Computed values

Calculations on a single Cl atom inserted into amorphous Ir₄₅Ta₅₅ (averaged over cells, tunneling neglected) with PBEsol + harmonic transition-state theory on rescaled r2SCAN geometries and vibrations (remark: not checked against measurements; the glass itself settled at a site, which makes this unsure; a most stable site has a host atom moved to another place, and a lower one may have been missed; an unconverged hop may be higher; a site's energy may be too low, if the glass itself settled; for H in metallic glasses such barriers are mostly above the measured ones; a learned potential made the glass; may be off by several orders of magnitude) yield a log10 diffusivity (m²/s, 25 °C) of -49.2, a log10 diffusivity (m²/s, 100 °C) of -40.7 and a log10 diffusivity (m²/s, 400 °C) of -25.6. Calculations on an In atom (bonded to 6 O; 2.72 Å from the defect) at interstitial H (charge +1; as a hydroxyl; nearest metals In at 2.5 Å, Ga at 2.6 Å, In at 2.7 Å, In at 2.7 Å and In at 2.7 Å) in a-InGaZnO (In:Ga:Zn = 3:1:1) with r2SCAN (remark: such values missed their lab check, which had only other elements; a learned potential made the glass) yield a C_Q (e²qQ/h) of ¹¹⁵In of 173 MHz and a quadrupole asymmetry parameter η of 0.80. With r2SCAN, we obtain for an O atom (neighbours Zn at 1.94 Å (which has 4 O), Ga at 1.99 Å (4 O), In at 2.10 Å (4 O), Zn at 2.11 Å (5 O); 2.41 Å from the defect) at an O vacancy (charge +2; the missing O was bonded to 1 In, 1 Ga and 1 Zn; nearest metals Zn at 2.5 Å, In at 2.8 Å, Ga at 2.9 Å, Ga at 3.2 Å and Zn at 3.3 Å) in a-InGaZnO (In:Ga:Zn = 1:2:1) (remark: not checked against measurements; a learned potential made the glass; without the cell's charged background, about 0.2 eV higher per unit of positive charge; with the core hole its sign may differ) an O 1s BE shift (initial state only) vs. mean O BE of the defect-free film of 0.75 eV and an O 1s binding energy shift without final-state effects, relative to the same atom in the absence of the defect of 0.65 eV. Calculations on BP (F-43m) with S on 3.12% of the P sites (1.3×10²¹ cm⁻³) (periodic array of neutral dopants, at the undoped r2SCAN lattice, no spin-orbit coupling) with LAK on r2SCAN geometries (remark: the same calculation in HSE06 missed its lab check) yield a calculated electron-induced band gap change in the pristine host (jellium model, equal carrier density) of -0.011 eV, a Drude effective mass of the pure host with as many conduction electrons on a homogeneous positive background of 0.416 m₀ and an unscreened plasma frequency of the undoped host with the same number of electrons in a jellium background of 2.11 eV. With PBEsol on rescaled r2SCAN geometries, we obtain for cleavage on the (101) plane of HfO2 (space group P21/c) (baddeleyite structure, axes a < b < c, β = 100°, cut between atomic planes 1.10 Å apart, with O outermost on both sides) (remark: not checked against measurements) a work of cleavage into two relaxed (1×1) surfaces of 3.52 J m-2, a rigid decohesion energy (sum over both surfaces, no relaxation) of 5.19 J m-2 and an ideal cleavage strength (rigid separation, estimated at the opening where the r2SCAN stress peaks) of 36.9 GPa. With r2SCAN ΔSCF on r2SCAN+rVV10 geometries, we obtain for a C atom (in C12H14O3Y; bonded to 3 C and Y; C-C 1.41 to 1.49 Å, C-Y 2.71 Å) of the adsorbed product of the step O-Y(MeCp)2* + O3 → O-Y(MeCp)(MeCpO3)* (earlier: Y(MeCp)3 binds at O-H and loses MeCp as MeCpH) on α-cristobalite SiO₂ (101) with silanol number αOH = 4.9 nm⁻² (single silanols) (surface coverage 0.61 nm⁻²) (remark: its lab check passed, but had no case like this; the product may have lower forms) a C 1s binding energy (referenced to the vacuum level of the adsorbate-free surface, calibrated to one measured line) of 290.36 eV. Calculations on the band of the antisymmetric deformation of GeH3 bonded to Si (4 modes per cell) at the reacting site after the step Ge2H6(g) → GeH3* + GeH3* (at an adatom and the nearest rest atom (bare Si and bare Si)) on clean Si(111)-2 × 2 bearing adatoms (cell covering 1.5 square nanometres) with PBEsol (remark: not checked against measurements; the product may have lower forms; rough, from few k-points) yield a sum of the two in-plane components of the infrared intensity per cell of 190 km/mol. Calculations on a V_Si defect in the near-interface region of SiO₂-on-Si₀.₇₅Ge₀.₂₅(001) with Si₀.₇₅Ge₀.₂₅ pseudomorphically strained to Si (at a depth of 7.8 Å in the Si₀.₇₅Ge₀.₂₅ from interface 1, with 1 Ge + 3 Si as nearest neighbors) with HSE06 (remark: one site in one model; this method missed its lab check) yield an ε(-1/-2) − E_VBM, a-SiO₂ of 4.43 eV and a trap level (-1/-2) below EC of a-SiO₂ of 3.04 eV. With r2SCAN, we obtain for a Ga atom (bonded to 5 O; 3.32 Å from the defect) at an O vacancy holding one H (charge -1; as H on metal; the missing O was bonded to 3 Ga; nearest metals Ga at 1.5 Å, Ga at 1.7 Å, Ga at 2.0 Å, Ga at 3.1 Å and Ga at 3.3 Å) in amorphous Ga₂O₃ (remark: not checked against measurements; a learned potential made the glass; metals trap two of the electrons; without the cell's charged background, about 0.2 eV higher per unit of positive charge; with the core hole its sign may differ) a Ga 1s BE shift (initial state only) vs. mean Ga BE of the defect-free film of -0.01 eV and a Ga 1s binding energy shift without final-state effects, relative to the same atom in the absence of the defect of 0.01 eV. Calculations on gaseous Pt(allyl)2 (name: bis(allyl)platinum) with CCSD(T)//ωB97X-D3(BJ) (remark: not checked against measurements; the ion is at best metastable) yield an adiabatic EA (anion rearranges during geometry optimization) of -0.13 eV and a vertical detachment energy of the isomerized anion of 0.34 eV. Calculations on SiMe3(NHSiMe3) adsorbed on bare rutile SnO2(110) (coverage 0.78 per nm², reacted: split into SiC3H10N (on O) and SiC3H9 (on O), 1 Si-C and 1 Si-N bonds opened and 1 C-N bond formed) with RPBE-D3//r2SCAN+rVV10 (remark: not checked against measurements; electrons probably enter the slab's conduction band, so it's sensitive to the cell and method; depends on the slab's thickness; other products may be lower) yield a reactive chemisorption energy, gas-phase reference (negative = exothermic) of -2.94 eV. Calculations on the gas-phase ligand exchange Co(acac)2 + AlH(CH3)2 → CoH(acac) + Al(acac)(CH3)2 (acac: acetylacetonate) with PBE0-D3(BJ)//ωB97X-D3(BJ) (remark: not checked against measurements) yield a quartet-path TS enthalpy at 298 K, elementary step 2 of 2, from separated reactants of -100.9 kJ mol⁻¹. Calculations on F on C's site next to Si on C's site in 4H-SiC (space group P63mc) (4H polytype, charge 0, spin 1/2, on the quasi-cubic site of C and the quasi-cubic site of C, about C1 symmetry, nucleus: C with 4 Si at 1.86 to 1.89 Å, 4.98 Å from the atom with the most spin) with HSE06 yield a ¹³C hyperfine A-tensor eigenvalue closest to zero of 23.1 MHz, a ¹³C hyperfine tensor eigenvalue with the second-largest absolute value of 23.3 MHz, a principal ¹³C hyperfine coupling constant of largest magnitude of 29.0 MHz and a part of the ¹³C hyperfine constant a_iso due to core-electron spin polarization of -1.54 MHz. With RPBE//r2SCAN+rVV10, we obtain for the etch step NF3(g) → F (on 1 Al) + NF2 (on 1 O), with the surface's O-Al and O-Al formed (NF3 breaking its N-F bond) on clean α-Al₂O₃(0001) (simulation cell with a 1.37 nm² cross-section parallel to the surface) (remark: not checked against measurements) an initial-state adsorption energy E_ads (negative values indicate binding) of -0.05 eV, a reaction energy relative to the separated reactants of -1.12 eV and a ΔE of the same dissociation (separated reactants → most stable product found, not necessarily bonded as written) of -1.61 eV. Calculations on the gas-phase conversion of Ta(CH₃O)₅ to Ta(CH₃O)₄Cl via protonolysis by HCl with release of CH₃OH with transition-state theory with Eckart tunneling on r2SCAN-D4//ωB97X-D3(BJ) (remark: the same calculation in ωB97M-V missed its lab check on rates; overstated, as the saddle lies below the reactants) yield a log10 k at 100 °C (high-pressure limit, k in cm³ molecule⁻¹ s⁻¹) of -9.6, a log10 k at 200 °C (high-pressure limit, k in cm³ molecule⁻¹ s⁻¹) of -10.2, a log10 k at 300 °C (high-pressure limit, k in cm³ molecule⁻¹ s⁻¹) of -10.7 and a log10 k at 400 °C (high-pressure limit, k in cm³ molecule⁻¹ s⁻¹) of -11.2. Calculations on the reaction Al(N(CH3)2)F2* → Al(N(CH3)2)F* + F* on Al-terminated D023-ZrAl3(110) with harmonic transition-state theory on RPBE//rev-vdW-DF2 yield a log10 of the forward rate constant in s⁻¹ at 200 °C of 9.0, a log10 of the forward rate constant in s⁻¹ at 300 °C of 9.7, a log10 of the forward rate constant in s⁻¹ at 400 °C of 10.3, a log₁₀(k_−1/s⁻¹), reverse step, per site with θ = 1 for each reacting adsorbate, T = 300 °C of 11.0 and a log10 of the reactive uptake coefficient per gas-surface collision at T = 300 °C of 0.0.